| formula | space group | case | theory | remark | result |
|---|---|---|---|---|---|
| Ba2Sr6Ca | C2/m | (110) surface, 10.8 Å film | WC | doubtful: it includes the strain energy of another functional's geometry | surface energy σ 0.43 J/m2 |
| ScMnPt2 | I4/mmm | (100) surface, 6.1 Å film | r2SCAN+rVV10 | - | density of states N(E) averaged over approximately EF ± 0.2 eV 0.530 states/eV per atom; spin polarisation in the vicinity of the Fermi level -11.93 %; largest single-site spin moment (m_max) 4.482 μ_B |
| Pt4HfS2Se8 | No. 8 | atomically thin sheet, 1 layer thick | LDA | - | ionisation energy 5.55 eV |
| Mg2GeSiO6 | No. 9 | - | PBEsol | - | CBM effective mass 0.41 m_0 |
| magnesium cadmium zinc sulfide Mg2CdZn2S5 | No. 119 | (100) facet, 7.8 Å thin film | PBEsol | - | electron affinity 3.77 eV |
| hafnium titanium oxide Hf2TiO6 | No. 136 | Sb atom occupying a Ti lattice site (Sb(Ti)), 1/4 substitution | PBEsol | - | theoretical maximum gap around the Fermi energy 2.057 eV; theoretical electronic gap between occupied and empty levels 0.000 eV |
| strontium calcium germanide SrCaGe | No. 129 | (100) facet, 17.1 Å thin film | PBEsol+D3(BJ) | doubtful: the gap is so narrow that the bands may be crossed or inverted | theoretical lowest direct band-gap energy E_dir 0.197 eV |
| calcium copper platinum oxide CaCuPtO4 | No. 74 | - | r²SCAN | - | largest single-site spin moment (m_max) 0.615 μ_B |